Calculated properties

AgTa<sub>2</sub>F<sub>12</sub> (space group P-1) | r²SCAN+D4 | crystal density: 5.35 g/cc | energy above the lowest-energy combination of other phases: -12 meV per atom
Hf14ZrNbO32 (space group P1) | r2SCAN meta-GGA | G: 101 GPa | Young's modulus E: 261 GPa